DFT results

## N adatom overlayer on Al-terminated CuAl<sub>2</sub>(001) (θ phase), 1.46 nm² cell
r²SCAN+rVV10//rev-vdW-DF2 results
remark: not checked against measurements
ΔE<sub>f</sub> per adsorbate at 0.7 nm^-2 vs. N<sub>2</sub>(g), mean: -1.61 eV

## 4H-SiC (P63mc), Mg on C's site, 4H polytype, quasi-cubic (k) C site, charge +2, 2 unpaired electrons, Mg relaxed off the site, no free-carrier scattering, averaged over directions
PBEsol (partly with r²SCAN force constants) + T-matrix and Boltzmann transport results
remark: the same calculation in r2SCAN missed its lab check on dopants that give free carriers; the defect's scattering is probably a little low; leaves out scattering by the defect's spin or reorientation; may not be converged in the phonon mesh; from a small supercell, whose images affect the defect strongly
lattice thermal conductivity (LTC) with 1 × 10^17 defects/cm^3 at room temperature: 423 W/mK
lattice thermal conductivity (LTC) with 1 × 10^18 defects/cm^3 at room temperature: 404 W/mK
κ<sub>ph</sub> (T = 300 K, n<sub>def</sub> = 1 × 10¹⁹ cm⁻³): 309 W/mK
κ<sub>latt</sub>(300 K) at a defect concentration of 1×10²⁰ cm⁻³: 141 W/mK

## BPSG dielectric containing three boron and two phosphorus atoms per 14 silicon atoms (represented by Si<sub>28</sub>B<sub>6</sub>P<sub>4</sub>O<sub>75</sub>), reaction P=O + NH3 → P(NH2)-OH of one molecule with one P=O bond, mean over 3 typical bonds
rev-vdW-DF2 on r²SCAN+rVV10 geometries results
remark: barely checked against measurements; the glass is a bond-switching model; probably about 0.2 eV too low, to judge by coupled cluster on molecules; at some sites it includes the molecule's move from another atom, where it may react more easily
barrier to reaction from the molecule's energetically most favourable state beside the bond: 1.35 eV

## the gas-phase dissociative ionization e⁻ + Me2C=CH2 → CH3CCH2⁺ + CH3 + 2 e⁻, parent molecule: isobutene
PBE0-D3(BJ)//ωB97X-D3(BJ) results
thermochemical threshold E<sub>th</sub>(0 K): 11.62 eV

## AlMe2Cl adsorbed on hydroxylated bixbyite Y2O3(111), with 3.1 bridging OH per nm², coverage 0.52 per nm², intact
r²SCAN+rVV10 results
deformation energy of the surface: 0.57 eV
energy cost of distorting the adsorbate from its free geometry to its adsorbed geometry: 0.96 eV
interaction energy of adsorbate and substrate frozen in their adsorbed geometries: -4.91 eV
non-local dispersion part of the adsorption energy: -0.39 eV

## Ta on W's site beside O on Se's site in free-standing monolayer 2H-WSe2
r²SCAN+rVV10 results
remark: depends on the cell's size; such values missed their lab check
(+/0) level relative to the valence band maximum: -0.29 eV
(+/0) level's depth below the conduction band minimum: 1.99 eV
absolute (+1/0) transition level (vacuum level = 0): -5.64 eV

## Cl at the coincidence-site interface formed by Mo(110) and wurtzite-type AlN(000-1) with N termination, one solute atom per 0.84 nm², matched at 6:5 surface cells, rotated by 19.5°, AlN strained by 1.4% and -0.6%
RPBE results
remark: the same calculation in r2SCAN missed its lab check; an idealized interface, with no sites tried inside the AlN
ΔW<sub>sep</sub> per solute atom (Rice-Wang), solute on the Mo fracture surface, negative for embrittlement: -3.34 eV

## non-crystalline In–Ga–Zn oxide with [In]:[Ga]:[Zn] = 1:3:6, 10 non-hydroxyl O atoms (those within 4 Å of the defect) at interstitial H (charge -1; as a hydroxyl; nearest metals Zn at 2.5 Å, Zn at 2.6 Å, In at 2.7 Å, Ga at 3.0 Å and Zn at 3.0 Å)
DFT-r2SCAN results
remark: not checked against measurements; a learned potential made the glass; it may ionize in a larger cell; metals trap two of the electrons, and in HSE06 such forms are almost never as stable as charge +1; includes a lasting rearrangement of the glass; without the cell's charged background, about 0.2 eV higher per unit of positive charge
mean O 1s binding energy shift in the initial-state approximation, relative to the same atoms without the defect: -0.16 eV

## Si–O bond cleavage in Si(OH)<sub>3</sub>-OSi(OH)<sub>3</sub> (a cluster model of SiO<sub>2</sub>) by F⁻ in aqueous solution, no further explicit waters, etchant at 1 mol/L, associative path
DLPNO-CCSD(T)/CBS//B3LYP-D4 plus ωB97M-V/SMD solvation results
remark: this method missed its lab check; the change with temperature is unreliable; with so few waters the separated reactants lie too high, so the etchant seems too reactive
log10 of the reaction rate per bond in 1/s from the Eyring equation at 80 °C with 1 M etchant: 7.3

## clean (110) surface of tungsten, reaction [C2H3O2]* + Mo(CO)6 → [C2H3O2]Mo(CO)5* + CO at a full inhibitor layer of acetic acid (bound by AcOH → C2H3O2* + ½ H2; 7.4 per nm²), 1.48 nm² cell, gas at 10 Pa
transition-state theory on r²SCAN+rVV10 results
remark: not checked against measurements; with estimated vibrations
Arrhenius E<sub>a</sub> of the reaction from the adsorbed state at 250 °C: 1.26 eV
log10 of the frequency factor for reaction of the adsorbed molecule in s⁻¹ at 250 °C: 10.0
log10[k(250 °C)/s⁻¹] for the adsorbed precursor state reacting: -2.1
log10(k_−1/s⁻¹) for the reverse step at 250 °C: 5.1
log10 of the reaction probability per surface collision at 250 °C: -15.9

## Ti adatom on freestanding perfect graphene, biaxially stretched by 4%
rev-vdW-DF2 on r²SCAN+rVV10 geometries results
remark: the same calculation in r2SCAN+rVV10 missed its lab check
depth of the deepest binding site below the free-atom energy (positive if bound): 2.18 eV
energy at the penetration transition state, referenced to the free atom: 3.22 eV

## amorphous InGaZnO4, O atom (bonded to 2 In, 1 Ga and 1 Zn at 2.03 to 2.24 Å), defect-free, quenched sample 6
r²SCAN with semicore states results
remark: such values missed their lab check; a learned potential made the glass
nuclear quadrupole coupling constant C_Q of ¹⁷O: 4.24 MHz

## monoclinic ZrO2 (P21/c), Ru migration by the interstitial mechanism, path: the lowest for long-range travel along one line, charge +4
DFT-r2SCAN results
remark: a rival form or path lies close; the supercell may bias an open shell's anisotropy; a doubtful electronic state; not checked against measurements
migration barrier at a hydrostatic volumetric strain of -1.5%: 3.026 eV
migration barrier at a hydrostatic volumetric strain of +1.5%: 2.836 eV
hopping barrier for (001) biaxial strain of -2%: 3.203 eV
hopping barrier for (001) biaxial strain of +2%: 2.624 eV
E<sub>m</sub> under [100] uniaxial stress at -1% strain: 2.924 eV
E<sub>m</sub> under [100] uniaxial stress at +1% strain: 2.949 eV

## Al(111) substrate with a pseudomorphic Rh coating
RPBE results
remark: the same calculation in r2SCAN+rVV10 missed its lab check on wetting
ΔE per atom for adding monolayer 1 from unstrained bulk metal (< 0 for wetting): -0.60 eV
formation energy per atom of monolayer 2 relative to the unstrained bulk metal: 0.54 eV
formation energy per atom of monolayer 3 relative to the unstrained bulk metal: 0.05 eV
change in surface energy on adding the first monolayer, relative to the bulk metal: -1.34 J m-2
first-layer binding energy per atom with respect to isolated gas-phase atoms (positive if bound): 5.59 eV
energy change per atom on swapping the first monolayer with the substrate's outermost layer: -0.79 eV

## amorphous oxide of In and Ga in the atomic ratio 1:2, In atom (bonded to 6 O; 3.98 Å from the defect) at interstitial H (charge +1; as a hydroxyl; nearest metals Ga at 2.3 Å, In at 2.5 Å, Ga at 2.7 Å, Ga at 2.8 Å and In at 3.1 Å)
LAK on r²SCAN geometries results
remark: such values missed their lab check, which had only other elements; a learned potential made the glass
¹¹⁵In NMR quadrupolar coupling parameter C_Q: -357 MHz

## cubic Mo (No. 229), S hopping between interstitial positions
DFT-r2SCAN results
remark: not checked against measurements; the barrier differs much at the rougher settings that chose the path
E<sub>m</sub> (3D diffusion, without ZPE): 0.26 eV
zero-point-corrected energy barrier to three-dimensional migration: 0.24 eV

## the reaction Rh(Cp)* → Rh* + (Cp)* on Rh(211)
rev-vdW-DF2 results
Rh-C bond length in the transition state (breaking bond): 2.90 angstrom
absolute value of the transition-state imaginary frequency, frozen slab: 53 cm⁻¹
Bader charge on the adsorbate in the transition state (net): -0.15 e
zero-point energy contribution to the forward activation barrier: -0.02 eV

## formation of SiF<sub>2</sub>Br(SiH<sub>3</sub>) and SiH<sub>3</sub>Br from Br<sub>2</sub> and SiF<sub>2</sub>(SiH<sub>3</sub>)<sub>2</sub> in aqueous solution, undissociated molecules at 1 mol/L in pure water, no explicit solvent
PBE0-D3(BJ)/SMD//B3LYP-D4 results
remark: checked against only a few measurements
Gibbs free energy change for the reaction at 25 °C: -283.1 kJ/mol

## gas-phase negative ion formation via e⁻ + W(O)H<sub>2</sub> → W(O)H + H⁻
PBE0-D3(BJ)//ωB97X-D3(BJ) results
remark: not checked against measurements
thermochemical threshold E<sub>th</sub>(0 K): 2.63 eV

## ZnS (F-43m), intrinsic stacking fault on (111), under 3% compressive strain along the plane's normal, counting the work against that constant stress
LDA on r²SCAN geometries results
remark: not checked against measurements
fault energy per unit area: 27.0 mJ/m²

## alpha-Ca, r2SCAN structure
DFT-PBEsol results
G/A (ballistic) across (001): 0.645 ×10¹⁵ S/m²
G/A (ballistic) across (110): 0.590 ×10¹⁵ S/m²
G/A (ballistic) across (111): 0.586 ×10¹⁵ S/m²

## interstitial F at the coincidence interface of Si-terminated CoSi2(111) with Ta-terminated WC-type TaN(0001), one solute atom per 0.86 nm², matched at 7:12 surface cells, rotated by 10.9°, TaN strained by -2.2% and -2.2%
DFT-r2SCAN results
remark: not checked against measurements; an idealized interface, with no sites tried inside the TaN; the conductor would break within itself first
E<sub>seg</sub>^FS, interstitial solute from bulk CoSi<sub>2</sub> to the TaN fracture surface (negative = bound): -5.55 eV

## sphalerite-structure GaN:Sc (12.5 at.% of cations), stress-free, one quasi-random Ga42Sc6N48 cell
DFT-PBEsol results
remark: not checked against measurements
relative energy (wurtzite phase = 0): 25.8 meV per formula unit

## gaseous BO2, name: boron dioxide
binary-encounter-Bethe (BEB) theory on Hartree-Fock orbitals with an ωB97M-V threshold results
remark: not checked against measurements
electron-impact TICS at 200 eV: 3.28 Å²
electron-impact TICS at 500 eV: 2.10 Å²
electron-impact TICS at 1000 eV: 1.32 Å²

## the reaction Ta(HCl)(NH)Cl3* → Ta(NH)Cl3* + HCl* on N-terminated ε-TaN(10-11)
rev-vdW-DF2 results
remark: a reactant or product has no intact minimum
Ta-Cl bond length in the transition state (breaking bond): 3.33 angstrom
absolute value of the transition-state imaginary frequency, frozen slab: 27 cm⁻¹
Bader charge on the adsorbate in the transition state (net): -0.93 e
zero-point energy contribution to the forward activation barrier: -0.02 eV

## amorphous form of Ga<sub>2</sub>O<sub>3</sub>, O atom (bonded to 3 Ga; 2.89 Å from the defect) at an O vacancy (charge 0; the missing O was bonded to 3 Ga; nearest metals Ga at 1.4 Å, Ga at 1.6 Å, Ga at 2.1 Å, Ga at 3.0 Å and Ga at 3.4 Å)
DFT-r2SCAN results
remark: such values missed their lab check; a learned potential made the glass
nuclear quadrupole coupling constant C_Q of ¹⁷O: 4.96 MHz
electric field gradient asymmetry parameter: 0.53

## Ni-doped Pd(111) (one substitutional Ni in the topmost layer)
RPBE on rescaled rev-vdW-DF2 geometries results
remark: the same calculation in rev-vdW-DF2 missed its lab check on pure metals; magnetic, but relaxed without spin
energy of substituting an atom from ferromagnetic solid nickel for palladium, with the removed atom going to solid palladium: 0.35 eV

## dissociative electron capture by gaseous SOBr to give SO⁻ and atomic bromine
r²SCAN-D4//ωB97X-D3(BJ) results
remark: not checked against measurements
thermochemical threshold E<sub>th</sub>(0 K): 0.98 eV

## the reaction Ru(PF3)* → Ru* + PF3* on Ru/Si-terminated CsCl-type RuSi(110)
optB88-vdW//rev-vdW-DF2 results
remark: the same calculation in rev-vdW-DF2 missed its lab check; the saddle has no imaginary mode on a rigid slab; the surface itself rearranges; an earlier saddle may be higher
activation energy from the adsorbed reactant: 0.91 eV

## Gd in place of Hf paired with a vacancy of O at the 180° domain wall on (010) in polar orthorhombic (Pca21) Hf0.5Zr0.5O2, with the tetragonal pattern kept and the polar layers in register, cations ordered in planes that alternate along c, charge +1, defect at (0, 0, 0) and (0.25, -0.25, 0.25) of the non-polar parent's cell, 3-fold O site, one defect per 53 Å² of wall
PBEsol on r²SCAN+rVV10 geometries results
remark: not checked against measurements; uncorrected for its images' field, which can attract the wall
absolute value of the defect energy difference between the two domains: 0.082 eV

## hydrogen-passivated Ge(100)-2×1 surface with one hydrogen atom on each dimer atom, etch step (*Ge)2(*GeH)GeF + HF(g) + H2O(g) → (*Ge)(*GeH)GeF2 + *GeH + H2O(g) (HF breaking the Ge-Ge back bond, with H2O as the proton's relay), 1.28 nm² cell
HSE06-D3(BJ)//r²SCAN+rVV10 results
remark: r2SCAN+rVV10 missed its lab check on barriers
activation energy from the adsorbed state: 1.85 eV
barrier height relative to the separated reactants: 0.87 eV
activation energy of the reverse reaction starting from the adsorbed products: 1.09 eV

## Ga-doped m-Hf<sub>0.5</sub>Zr<sub>0.5</sub>O<sub>2</sub> (P21/c), 12.5 cat% Ga, with 3.12% compensating O vacancies, clamped to the polar phase's (001) plane at -2% biaxial strain, in its own lowest orientation, one quasi-random Hf14Zr14Ga4O62 cell
DFT (LDA) results
remark: not checked against measurements
average low-frequency dielectric constant at constant strain: 17.4
static permittivity normal to the film at fixed strain, with its long axis along the film's normal and its twofold axis in the film's plane: 15.4
orientationally averaged ε<sub>∞</sub>: 5.03
smallest eigenvalue of the static ε<sub>r</sub> tensor at zero strain change: 15.2
intermediate principal static dielectric constant at constant strain: 17.8
largest principal static ε<sub>r</sub> at constant strain: 19.0